We ran r2SCAN+rVV10 on the reaction Si-H + HBr → Si-Br + H2 of one molecule with one Si-H bond in hydrogenated amorphous silicon carbonitride (SiCN:H) with 21% H (modelled as Si46N32C26H28) (at one 1.49 Å bond picked for a low product, with the attacked Si bonded to 1 H, 2 N and 1 C, and the leaving H to 1 Si, at the transition state) (remark: the glass is a bond-switching model) and found that its imaginary vibrational frequency with the remaining glass atoms frozen is 267 cm^-1, its Si···H separation of the attacked centre and the leaving atom is 1.68 Å, its internuclear distance r between the attacked silicon and the bromine of the attacking molecule is 3.19 Å, its r(Br_mol···H_transferred) is 1.74 Å and its distance between the leaving H and the transferred H is 0.91 Å.
When the reaction Si-CH3 + HBr → Si-Br + CH4 of one molecule with one Si-CH3 bond in hydrogenated amorphous silicon carbide (SiC:H) with 42% H (modelled as Si40C44H60) (at one 1.89 Å bond picked for a low product, with the attacked Si bonded to 4 C, and the leaving C to 3 H and 1 Si at angles of 104°, 109° and 122° to the bond, at the transition state) is calculated with r2SCAN+rVV10 (remark: the glass is a bond-switching model; the highest of 2 saddles; a higher saddle may lie on the way), the imaginary vibrational frequency with the remaining glass atoms frozen is 605 cm^-1, the Si···C separation of the attacked centre and the leaving atom is 2.12 Å, the internuclear distance r between the attacked silicon and the bromine of the attacking molecule is 3.81 Å, the r(Br_mol···H_transferred) is 1.83 Å and the separation between the departing carbon and the hydrogen being transferred is 1.28 Å.
When the reaction Si-C + H2S → Si-SH + H-C of one molecule with one Si-C bond in silicon oxycarbide (amorphous, 9 at% C, 0 at% H, model formula Si42C10O64) (at one 2.05 Å bond picked for a low transition state, with the attacked Si bonded to 2 O and 2 C, and the leaving C to 4 Si at angles of 100°, 101° and 113° to the bond, at the transition state) is calculated with r2SCAN+rVV10 (remark: the glass is a bond-switching model), the imaginary vibrational frequency with the remaining glass atoms frozen is 227 cm^-1, the Si···C separation of the attacked centre and the leaving atom is 3.13 Å, the internuclear distance r between the attacked silicon and the sulfur of the attacking molecule is 2.33 Å, the r(S_mol···H_transferred) is 1.45 Å and the separation between the departing carbon and the hydrogen being transferred is 1.86 Å.
When the reaction Mg-O + NH3 → Mg-NH2 + H-O of one molecule with one Mg-O bond in vitreous CaMgSi2O6 (at one 1.97 Å bond picked for a low product, with the attacked Mg bonded to 4 O, and the leaving O to 1 Si and 2 Mg at angles of 112° and 125° to the bond, at the transition state) is calculated with r2SCAN+rVV10 (remark: a learned potential made the glass; other bonds change too; the attacked bond doesn't fully break), the imaginary vibrational frequency with the remaining glass atoms frozen is 423 cm^-1, the Mg···O separation of the attacked centre and the leaving atom is 2.13 Å, the internuclear distance r between the attacked magnesium and the nitrogen of the attacking molecule is 2.16 Å, the r(N_mol···H_transferred) is 2.00 Å and the separation between the departing oxygen and the hydrogen being transferred is 0.98 Å.